Simulation summary

Q: What does r2SCAN shifted to the HSE06 gap give for Bi4Ti3O12 [Aea2]?
A: The long-wavelength index of refraction is 2.38, the clamped-ion dielectric permittivity ε(∞) is 5.67, the index of refraction at 589 nm is 2.47, the double refraction at long wavelengths is 0.062, the refractive-index anisotropy at 589 nm is 0.075 and the constringence is 22.
In the lab, Bi4Ti3O12 (phase not stated) shows a refractive index of 2.59 (single crystal).

Task: estimate the DFT-r2SCAN result for MoCo2Ir intermetallic [Amm2, orthorhombic].
Answer: bulk modulus K 261 GPa

Task: estimate the DFT-r2SCAN result for Ba8CaAu4 intermetallic [C2/m, monoclinic].
Answer: C46 1.4 GPa

Q: What does r2SCAN+rVV10 give for the mercury indium chloride Hg2InCl [Cmcm, orthorhombic] (remark: elastically unstable)?
A: The C11 is 31.8 GPa, the C12 is 19.9 GPa, the C13 is 29.0 GPa, the C22 is 36.6 GPa, the C23 is 22.0 GPa and the C33 is 31.1 GPa.

Task: estimate the DFT-r2SCAN result for In3CuPt2YGd2 [Amm2, orthorhombic].
Answer: ρλ product along the least favorable axis 29.1 ×10⁻¹⁶ Ω m²

Q: What does r2SCAN shifted to the HSE06 gap give for Na3SbO9P2 [P212121, orthorhombic]?
A: The refractive index at 589 nm for light polarized along a is 1.59, the refractive index along the b axis at 589 nm is 1.60 and the refractive index n_c at 589 nm is 1.61.

Q: What does DFT-r2SCAN give for Sc2RhIn8 intermetallic [P4/mmm, tetragonal]?
A: The n(In 5p) per atom summed over filled states is 2.1 and the DOS-weighted average of E − E_F over occupied In 5p states is -3.56 eV.

Q: What does DFT-r2SCAN give for SrCoGa4 intermetallic [Pmma, orthorhombic]?
A: The plasma frequency ω_p is 3.70 eV, the RMS Fermi velocity is 5.32 ×10⁵ m/s, the product of electrical resistivity ρ and carrier mean free path λ is 20.3 ×10⁻¹⁶ Ω m², the ħω_p,min is 3.15 eV, the highest plasma frequency ω_p in any direction is 4.12 eV and the ρ × λ (best axis) is 17.1 ×10⁻¹⁶ Ω m².